Relaxed structures from a DFT study of a free-standing (-101) film of 8 cation layers cut from monoclinic (P21/c) ZrO2; with 4 H2O taken up on each face per 35 Å² cell

They can include metastable forms, forms that only their symmetry keeps from distorting, and reference structures, such as a clean host or a free molecule. Many lattices were held, and may come from another functional. Learned potentials proposed many of the starting structures, and made any amorphous part.

A film (16 H, 40 O and 16 Zr atoms), relaxed in r2SCAN+rVV10:
72
Lattice="5.2336 0 0 0 6.7597 0 0 0 34.1" pbc="T T F"
O 0.729 0.171 7.024
H 3.18 3.296 7.226
H 1.495 6.376 7.212
H 0.883 1.663 7.602
H 0.021 6.547 7.602
O 0.903 2.586 8.002
H 5.19 2.933 7.955
O 3.628 3.242 8.076
H 4.003 4.985 8.378
O 4.197 5.876 8.749
H 0.653 5.186 9.138
O 1.596 4.93 9.207
H 4.6 1.459 9.344
Zr 2.304 2.911 9.734
O 1.533 0.963 10.108
O 4.013 1.417 10.114
Zr 2.881 6.194 10.323
O 3.484 4.195 10.878
O 0.875 3.126 11.192
Zr 0.292 1.151 11.811
O 1.277 5.902 11.966
O 3.973 6.416 12.133
Zr 4.993 4.406 12.308
O 4.341 2.454 12.929
O 1.741 1.34 13.211
Zr 2.395 6.134 13.796
O 1.349 4.146 13.944
O 3.894 4.646 14.163
Zr 2.856 2.657 14.329
O 3.518 0.689 14.943
O 0.895 6.335 15.167
Zr 0.239 4.379 15.787
O 1.285 2.391 15.943
O 3.978 2.881 16.163
Zr 5.023 0.89 16.314
O 4.374 5.691 16.947
O 1.756 4.581 17.151
Zr 2.406 2.621 17.783
O 1.361 0.631 17.934
O 3.901 1.121 18.153
Zr 2.855 5.893 18.31
O 3.51 3.937 18.93
O 0.899 2.824 19.152
Zr 0.237 0.858 19.768
O 1.276 5.627 19.934
O 3.964 6.127 20.153
Zr 5.01 4.139 20.301
O 4.357 2.174 20.888
O 1.723 1.06 21.168
Zr 2.374 5.867 21.789
O 1.354 3.858 21.964
O 3.892 4.372 22.131
Zr 2.907 2.364 22.286
O 3.489 0.388 22.906
O 0.865 6.079 23.219
Zr 0.262 4.08 23.775
O 1.394 2.098 23.983
O 4.147 2.551 23.99
Zr 4.918 0.602 24.363
H 1.981 2.055 24.753
O 4.21 5.343 24.891
H 3.268 5.087 24.961
O 1.578 4.398 25.348
H 1.385 5.289 25.72
O 1.009 0.272 26.021
H 2.571 0.58 26.142
O 3.517 0.927 26.096
H 3.497 1.85 26.497
H 2.635 3.725 26.496
H 0.561 0.219 26.871
H 4.107 3.895 26.891
O 3.341 3.34 27.076

A film (16 H, 40 O and 16 Zr atoms), relaxed in r2SCAN+rVV10:
72
Lattice="5.2336 0 0 0 6.7597 0 0 0 34" pbc="T T F"
O 0.711 0.163 7.003
H 3.167 3.292 7.211
H 1.477 6.367 7.187
H 0.87 1.656 7.579
H 0.006 6.539 7.584
H 5.18 2.926 7.934
O 0.892 2.579 7.978
O 3.616 3.235 8.06
H 3.993 4.975 8.365
O 4.187 5.866 8.738
H 0.641 5.18 9.12
O 1.584 4.923 9.186
H 4.586 1.451 9.327
Zr 2.29 2.904 9.716
O 1.518 0.956 10.087
O 3.999 1.409 10.096
Zr 2.866 6.187 10.306
O 3.465 4.186 10.867
O 0.855 3.12 11.168
Zr 0.277 1.144 11.792
O 1.261 5.896 11.946
O 3.958 6.409 12.117
Zr 4.98 4.399 12.291
O 4.335 2.445 12.919
O 1.735 1.335 13.184
Zr 2.382 6.129 13.778
O 1.337 4.142 13.922
O 3.879 4.639 14.147
Zr 2.841 2.65 14.311
O 3.494 0.68 14.937
O 0.869 6.332 15.137
Zr 0.224 4.374 15.766
O 1.267 2.387 15.917
O 3.964 2.874 16.149
Zr 5.012 0.884 16.299
O 4.374 5.681 16.943
O 1.761 4.579 17.11
Zr 2.394 2.614 17.756
O 1.35 0.633 17.904
O 3.886 1.115 18.142
Zr 2.834 5.891 18.286
O 3.466 3.924 18.936
O 0.85 2.824 19.094
Zr 0.223 0.867 19.756
O 1.262 5.634 19.888
O 3.964 6.115 20.13
Zr 5.004 4.126 20.268
O 4.392 2.173 20.937
O 1.78 1.055 21.09
Zr 2.398 5.872 21.724
O 1.377 3.897 21.864
O 3.904 4.376 22.141
Zr 2.842 2.368 22.322
O 3.517 0.389 22.921
O 0.887 6.055 23.128
Zr 0.252 4.021 23.667
O 1.238 2.111 23.752
O 4.017 2.625 24.07
Zr 5.05 0.7 24.196
H 3.433 5.265 24.928
O 4.391 5.421 25.01
H 2.358 3.579 25.177
O 1.719 4.307 25.225
H 1.607 5.889 25.749
O 1.371 0.088 25.88
H 2.21 0.577 25.913
O 4.104 1.149 26.268
H 4.47 4.234 26.514
H 4.36 2.089 26.56
H 0.594 3.638 26.648
H 4.513 0.544 26.9
O 4.922 3.514 26.997
